Task: estimate the r2SCAN result for Sr10Ce2Cu3O6N6 in C2/m, #12.
Answer: specific surface energy of the easiest face in its most favourable termination 0.58 J m⁻² and work function of the most stable termination of the lowest-energy surface 2.07 eV

Task: estimate the r2SCAN result for Ta3SiB4 in P-6m2 (element: Si).
Answer: specific surface energy of the easiest face in its most favourable termination 2.41 J m⁻², work function of the most stable termination of the lowest-energy surface 5.25 eV and silicon share of the lowest-energy facet viewed down the surface normal 82 %

Q: What does r2SCAN give for LaHf2N3 in P-3m1, #164?
A: The specific surface energy of the easiest face in its most favourable termination is 1.40 J m⁻² and the work function of the most stable termination of the lowest-energy surface is 1.87 eV.

Q: What does r2SCAN give for Ti4C3N in Pm-3m?
A: The specific surface energy of the easiest face in its most favourable termination is 1.61 J m⁻² and the work function of the most stable termination of the lowest-energy surface is 3.62 eV.

Task: estimate the r2SCAN result for CsSrMnCrN4 in Pbcm, #57.
Answer: specific surface energy of the easiest face in its most favourable termination 0.13 J m⁻² and work function of the most stable termination of the lowest-energy surface 0.81 eV

Q: What does r²SCAN+rVV10 give for CsLa8Au2Ge2As5Te2 in P-3m1, #164?
A: The specific surface energy of the easiest face in its most favourable termination is 0.48 J m⁻² and the work function of the most stable termination of the lowest-energy surface is 0.93 eV.

Task: estimate the r²SCAN+rVV10 result for SrYO in C2/m, #12.
Answer: specific surface energy of the easiest face in its most favourable termination 0.46 J m⁻² and work function of the most stable termination of the lowest-energy surface 2.86 eV

Task: estimate the r2SCAN result for Sc3Se3S in I4_132, #214.
Answer: specific surface energy of the easiest face in its most favourable termination 0.50 J m⁻² and work function of the most stable termination of the lowest-energy surface 3.87 eV

Q: What does r2SCAN give for La2Lu3YMoSb2 in Amm2, #38?
A: The specific surface energy of the easiest face in its most favourable termination is 0.75 J m⁻² and the work function of the most stable termination of the lowest-energy surface is 3.24 eV.

Task: estimate the r²SCAN+rVV10 result for Sb4Te3 in R-3m, #166.
Answer: specific surface energy of the easiest face in its most favourable termination 0.15 J m⁻² and work function of the most stable termination of the lowest-energy surface 4.47 eV

Q: What does r2SCAN give for BaSc2Cu9 in R-3m?
A: The specific surface energy of the easiest face in its most favourable termination is 0.31 J m⁻².

Task: estimate the r2SCAN result for Ba3MgAu5 in Pmmn, #59.
Answer: specific surface energy of the easiest face in its most favourable termination 0.34 J m⁻² and work function of the most stable termination of the lowest-energy surface 2.09 eV

Task: estimate the r2SCAN result for CsTh6Ga2Al5Ge2Si9 in P-6m2, #187.
Answer: specific surface energy of the easiest face in its most favourable termination 0.36 J m⁻² and work function of the most stable termination of the lowest-energy surface 1.28 eV